gaseous GaCl(Me-amd), name: chloro(N,N'-dimethylacetamidinato)gallium
functional: ωB97M-V//ωB97X-D3(BJ)
remark: not checked against measurements
first adiabatic ionization energy: 6.02 eV

H/Si(001)-(2×1), band of the wag of GeH2 bonded to two Si (mixed with the twist of GeH2 bonded to two Si; one mode per cell) at the reacting site before the step H* + H* → H2(g) (with one atom from each of two neighbouring top atoms that aren't dimerised (SiH-H and GeH-H); each site atom also has an outer H), A_cell = 2.4 nm²
functional: DFT-PBEsol
harm. freq.: 562 cm-1

isolated system of one neutral iodine atom and one neutral tungsten atom, lowest-lying state found, measured from the free-atom dissociation limit
functional: scalar-relativistic MP2
remark: not checked against measurements
potential energy of interaction with the atoms 0.6 Å apart: 2293.5 eV
potential energy of interaction with the atoms 0.7 Å apart: 1313.4 eV
potential energy of interaction with the atoms 0.8 Å apart: 777.8 eV
potential energy of interaction with the atoms 0.9 Å apart: 481.7 eV
potential energy of interaction with the atoms 1 Å apart: 308.4 eV
potential energy of interaction with the atoms 1.1 Å apart: 200.6 eV

paratellurite (TeO2), chlorine at the oxygen position
functional: r²SCAN with HSE06 band edges
remark: this method missed its lab check
highest stable charge q: 1 e
lowest value of q among the stable charge states: -1 e

hydroxylated (001) face of anatase-phase TiO2 bearing 4.7 terminal OH groups per square nanometer, Cl atom (in Cl2Ti; bonded to Ti; accepting an H bond from O; one of 2 alike) of the adsorbed product of the step O-H* + O-TiCl3* → (O)2TiCl2* + HCl (earlier: TiCl4 binds at O-H and loses Cl as HCl), at a coverage of 0.78/nm²
functional: PBEsol ΔSCF on r²SCAN+rVV10 geometries
remark: its lab check passed, but had no case like this; the real surface's full reconstruction is left out; the product may have lower forms
Cl 2p3/2 binding energy (referenced to the vacuum level of the adsorbate-free surface, calibrated to one measured line): 204.42 eV

amorphous Ga2O3, Ga atom (bonded to 5 O; to 4 O without the defect; 3.53 Å from the defect) at an O vacancy (charge +2; the missing O was bonded to 3 Ga; nearest metals Ga at 2.6 Å, Ga at 2.8 Å, Ga at 2.8 Å, Ga at 3.0 Å and Ga at 3.2 Å)
functional: HSE06 on r²SCAN geometries
remark: such values missed their lab check; a learned potential made the glass
nuclear quadrupole coupling constant C_Q of ⁷¹Ga: 14.9 MHz

scission of surface-bound SiH(CH3)3 into surface-bound SiH(CH3)2 and CH3 on Co(0001)
functional: r²SCAN+rVV10//rev-vdW-DF2
remark: not checked against measurements
reaction energy for separately adsorbed reactants and products: -1.17 eV

third intermediate in the aqueous cleavage of the Si-N bond of Si(NHSiH3)F2-NHSiH3 (a cluster model of silicon nitride) by F⁻, 3 further explicit waters, etchant at 1 mol/L, associative path; at this point: adduct
functional: ωB97M-V/SMD//B3LYP-D4
Wiberg index of the scissile Si–N bond to the leaving group: 0.36
IAO partial charge of the central Si: 1.88 e
IAO charge on the leaving N: -0.93 e
Wiberg bond order of the new Si–O bond: 0.56

Pd2Al3 in P-3m1, palladium-on-aluminum antisite, Al sublattice, 2d sites
functional: RPBE + defect scattering theory
remark: not checked against measurements
isotropic average of the dilute-limit defect resistivity per at.%: 10.3 μΩ cm per at.%

gas-phase dissociative electron attachment e⁻ + AsH2(SiMe3) → AsH2⁻ + SiMe3
functional: PBE0-D3(BJ)//ωB97X-D3(BJ)
remark: not checked against measurements
E_th (thermochemical, 0 K): 1.74 eV

Mg/Hf co-substituted wurtzite Al0.67Sc0.33N with cation-site fractions of 4.17% Mg and 4.17% Hf, cell and ions relaxed to zero stress, single Al28Sc16Hf2Mg2N48 SQS cell
functional: DFT-HSE06
open-circuit longitudinal sound velocity along the c axis: 8.13 km s⁻¹

amorphous multicomponent oxide with In, Ga and Zn cations in a mole ratio of 3:2:1, O atom (bonded to 4 In at 2.13 to 2.29 Å), quenched, defect-free, sample ID 2
functional: DFT-r2SCAN
remark: such values missed their lab check; a learned potential made the glass
¹⁷O NMR quadrupolar coupling parameter C_Q: 2.94 MHz
EFG tensor asymmetry: 0.30

substitutionally doped TiO2 (α-PbO2 prototype, 8 formula units) with In occupying 1 of the Ti sites and F occupying 1 of the O sites, lowest-energy configuration found, zero stress
functional: r²SCAN+rVV10
remark: this method missed its lab check; these methods wrongly put other TiO2 phases below rutile; the α-PbO2-type cell's phonons weren't tested
total energy with respect to the rutile phase: -19.9 meV per formula unit

the first intermediate in the aqueous cleavage of the Si-H bond of Si(AsH2)(SiH3)(OH)-H (a cluster model of silicon with arsenic) by OH⁻, 3 further explicit waters, etchant at 1 mol/L, associative path; at this point: adduct
functional: B3LYP-D4/C-PCM
Si–H distance to the leaving group: 1.489 Å

MgO:Be (rock salt, 2 Be_Mg in 16 f.u.), 1 SQS cell, (111) film, biax. strain -2%, sp. gr. P1, a_pc ≤ b_pc ≤ c_pc
functional: PBEsol on r²SCAN+rVV10 geometries
remark: not checked against measurements
mean Be Born charge Z* parallel to a: 1.98 e
average Be Born charge Z* parallel to b: 1.98 e
mean beryllium Born dynamical charge along c: 2.04 e
mean Mg Born charge Z* parallel to a: 1.95 e
average Mg Born charge Z* parallel to b: 1.95 e
mean magnesium Born dynamical charge along c: 1.95 e

TiN (100), bare, reaction Mo(NtBu)2(NMe2)2 → Mo(NtBu)2(NMe2)* + NMe2* (Mo(NtBu)2(NMe2)2 = bis(tert-butylimido)bis(dimethylamido)molybdenum) at a full inhibitor layer of pyridine (bound by pyridine → C5H4N* + ½ H2; 4.5 per nm²), less one molecule per cell,, supercell area 1.78 nm², p_gas = 10 Pa
functional: transition-state theory on r²SCAN+rVV10
remark: not checked against measurements; a product has no bond to the surface, and might desorb; from a constrained structure, not a true saddle; with estimated vibrations
log10(k_−1/s⁻¹) for the reverse step at 250 °C: 9.3

SiO2(101) surface (α-cristobalite) bearing 4.9 OH/nm² as single silanols, reaction O-H* + O-BCl2* → (O)2BCl* + HCl (later ligand exchange; following O-H* + BCl3 → O-BCl2* + HCl; the grafted B is bonded to one O of the surface), lateral cell area of 1.63 nm²
functional: transition-state theory on ωB97M-V//r²SCAN+rVV10 with a CCSD(T) cluster correction
remark: r2SCAN+rVV10 missed its lab check on barriers
log k (base 10, s⁻¹), 100 °C: -0.8
log k (base 10, s⁻¹), 200 °C: 1.6
log k (base 10, s⁻¹), 300 °C: 3.2
log k (base 10, s⁻¹), 400 °C: 4.2

electron-impact ion-pair formation from gas-phase MoH2Cl3 giving MoHCl3⁺ and H⁻
functional: ωB97M-V//ωB97X-D3(BJ)
remark: not checked against measurements
E_th (thermochemical, 0 K): 10.13 eV

interstitial B at the (110) twin boundary in MnP-type NiSi, one solute atom per 0.68 nm²
functional: DFT-r2SCAN
remark: not checked against measurements
minimum segregation energy over all sites, referenced to an interstitial site in bulk NiSi (negative = attractive): -0.45 eV

low-density amorphous InGaZnO4 (4.75 g/cm³), O atom (neighbours In at 2.09 Å (which has 4 O), In at 2.13 Å (4 O), Zn at 2.15 Å (4 O), Zn at 2.16 Å (4 O); 2.55 Å from the defect) at an O vacancy (charge +1; the missing O was bonded to 2 In and 1 Ga; nearest metals Ga at 1.7 Å, In at 2.0 Å, In at 2.3 Å, Ga at 3.3 Å and Zn at 3.8 Å)
functional: DFT-r2SCAN
remark: not checked against measurements; a learned potential made the glass; this form is never the stable one in HSE06
isotropic ¹⁷O hyperfine constant a_iso: -46.8 MHz
¹⁷O hyperfine tensor eigenvalue closest to zero: -34.8 MHz
intermediate-magnitude principal component of the oxygen-17 hyperfine interaction: -35.3 MHz
oxygen-17 principal hyperfine parameter A of largest magnitude: -70.3 MHz

wurtzite AlN, bismuth at the aluminum position, defect charge q = 0, n_def = 1 × 10^20 cm^-3, orientation-averaged
functional: HSE06 (partly with r²SCAN force constants) + T-matrix and Boltzmann transport
remark: the same calculation in r2SCAN missed its lab check
κ_lat at 300 K with boundary scattering (L = 20 nm): 27.4 W/m-K
κ_lat at 300 K with boundary scattering (L = 100 nm): 53.2 W/m-K
κ_lat at 300 K with boundary scattering (L = 1000 nm): 73.7 W/m-K

amorphous indium zinc oxide with an atomic In:Zn ratio of 1:5, Zn atom (bonded to 4 O; to 5 O without the defect; 2.69 Å from the defect) at interstitial H (charge +1; as a hydroxyl; nearest metals Zn at 2.4 Å, Zn at 2.4 Å, Zn at 2.6 Å, Zn at 2.7 Å and Zn at 2.7 Å)
functional: LAK on r²SCAN geometries
remark: such values missed their lab check; a learned potential made the glass
electric quadrupole interaction constant C_Q(⁶⁷Zn): 24.2 MHz

isolated slab with 8 metal-atom layers built from bulk P21/c HfO2 in the (011) orientation, 3 HCl adsorbed on each surface per 37 Å² cell
functional: r²SCAN+rVV10
remark: the same calculation in HSE06 missed its lab check; some molecules are loosely bound and turn easily; sensitive to the arrangement of H; the k-mesh can miss a band edge
ionization energy from the bulk VBM averaged over both surfaces: 8.77 eV

polar orthorhombic HfO2 (space group Pca2_1) with 12.5% of the cations replaced by V and 6.25% of the anions replaced by N, no applied stress, one quasirandom Hf28V4O60N4 supercell, lowest-energy route found for polarity inversion of 32 f.u., path unconstrained
functional: DFT-r2SCAN
remark: not checked against measurements
ΔE_sw (switching barrier): 58.0 meV per formula unit

amorphous indium gallium oxide with an atomic In:Ga ratio of 1:2, O atom (neighbours Ga at 1.81 Å (which has 3 O), Ga at 2.04 Å (5 O), In at 2.19 Å (5 O); 2.83 Å from the defect) at an O vacancy (charge +1; the missing O was bonded to 4 Ga; nearest metals Ga at 1.9 Å, Ga at 2.3 Å, Ga at 2.3 Å, Ga at 2.4 Å and Ga at 3.2 Å)
functional: DFT-r2SCAN
remark: not checked against measurements; a learned potential made the glass; this form is never the stable one in HSE06
isotropic ¹⁷O hyperfine constant a_iso: -27.7 MHz
¹⁷O hyperfine tensor eigenvalue closest to zero: -13.2 MHz
intermediate-magnitude principal component of the oxygen-17 hyperfine interaction: -14.0 MHz
oxygen-17 principal hyperfine parameter A of largest magnitude: -55.8 MHz

clean Ru(0001), band of the antisymmetric deformation of CH3 bonded to O (2 modes per cell) at the reacting site before the step OMe* + H* → MeOH (earlier: MeOH dissociates at a bond to H), A_cell = 1.0 nm²
functional: rev-vdW-DF2
remark: such values missed their lab check in r2SCAN+rVV10
intensity-weighted mean harmonic frequency: 1419 cm-1

formation of solid MoSi2 from gaseous Mo(C6H6)2 and Si2H6 with release of 2 C6H6(g) and 3 H2(g)
functional: optB88-vdW//rev-vdW-DF2
remark: this method missed its lab check, putting depositions too far uphill
electronic energy of reaction: -3.10 eV
Δ_rG at 200 °C, p_i = 1 bar for every gas: -4.82 eV
Δ_rG at 300 °C, p_i = 1 bar for every gas: -5.16 eV
Δ_rG at 400 °C, p_i = 1 bar for every gas: -5.50 eV

solid Hf(C9H18NO)3(NMe2) (C9H18NO has SMILES CC(C)(C)N=C([O-])C(C)(C)C), hypothetical molecular solid isotypic with the zirconium analogue, ordered approximant of a disordered crystal, P21/c, Z(primitive) = 4
functional: r²SCAN-D4//rev-vdW-DF2
remark: the same calculation in rev-vdW-DF2 missed its lab check on differences between like compounds
ΔE_sub (static, no vibrations): 132.6 kJ mol⁻¹
ΔH_sub(298 K) estimated as ΔE_static − 2RT: 127.6 kJ mol⁻¹
ΔE_disp (D4 part of the static sublimation energy): 100.6 kJ mol⁻¹

body-centered cubic Mo, migration of the Sn_{Mo}–v_{Mo} pair, path: the lowest for long-range travel
functional: DFT-r2SCAN
activation energy for migration: 1.80 eV

Ga vacancy near the interface of amorphous SiO2 on amorphous InGaZnO4 (model 2), within non-crystalline InGaZnO4, 2.4 Å from interface no. 1
functional: TASK
remark: one site in one model; the defect moves or rebonds away from this site; includes a wider rearrangement of the stack; the same calculation in HSE06 missed its lab check
thermodynamic transition level ε(+1/-1) relative to the valence band maximum of amorphous InGaZnO4: 1.22 eV
thermodynamic transition level ε(-1/-3) relative to the valence band maximum of amorphous InGaZnO4: 1.10 eV

dissociative ionization of gas-phase TiCl3(OSiH3) by electron impact to give TiCl2(OSiH3)⁺ + Cl + 2e⁻
functional: r²SCAN-D4//ωB97X-D3(BJ)
remark: not checked against measurements
E_th (thermochemical, 0 K): 12.29 eV

fluorinated monoclinic ZrO2(-111), with 18.0 F per nm², reaction Zr* + 4 F* + Hacac(g) → Zr vacancy + ZrF3(acac)(g) + HF(g) at a top Zr atom (originally bonded to already come out onto the surface, 6.4 Å from its site, and has 6 F), in a rebuilt form of the surface, 1.33 nm² cell
functional: rev-vdW-DF2//r²SCAN+rVV10
remark: r2SCAN+rVV10 missed its lab check on which materials etch; the surface has many rebuilt forms, and lower ones may exist; the surface is metastable, as it has a lower form
overall ΔE per removed atom: 1.89 eV